First-principles data

CuFNaSe in No. 129; r2SCAN+rVV10; net magnetic moment μ 0.00 μB/atom
barium cuprate in No. 63; r2SCANh; site magnetic moment (max.) 0.60 μB; magnetization 0.00 T
Ge₃N₂Sr₄ in No. 11; r2SCAN+rVV10, from the Fermi surface; mean plasma energy ħω_p 1.95 eV
NNbNi₂Zr₃ in No. 227; r2SCAN; theoretical density 7.64 g/cm3; E_compound − E_competing phases -1 meV atom⁻¹; cohesive energy 6.19 eV/atom; D(E_F) 0.77 per eV per atom
NaO₂Ta in No. 187; r2SCAN; ΔE_f -2.43 eV/atom
MgO₆V₃ in No. 1; r2SCAN+U; calculated bandgap energy 0.43 eV
Zn3Si2O7 in P21; an optimally tuned hybrid (PBE-based, with a spin-orbit correction); calculated energy difference ΔE_g between the smallest direct and fundamental band gaps using the optimally tuned (OT) hybrid 0.00 eV
Rb2KAg9Au6 in P6/mmm, (20-21) surface; r2SCAN; γ_surf 0.69 J/m²
MgNiH3 in Pm-3m; PBEsol; volume 7.3 A^3/atom
GeNbRh in No. 189; r2SCAN+rVV10; theoretical density 9.70 g/cm3; E_compound − E_competing phases 81 meV atom⁻¹; cohesive energy 6.16 eV/atom; D(E_F) 0.52 per eV per atom
triclinic nickel(II) metavanadate; r2SCAN+U (remark: the magnetic order is undecided); site magnetic moment (max.) 1.67 μB; magnetization 0.24 T; energy advantage of parallel spin alignment over the best alternative arrangement -1 meV per magnetic atom
ordered Cd₀.₅Zn₀.₅Sb₀.₅As₀.₅ in No. 29, (111) slab; r2SCAN; γ_surf 0.44 J/m²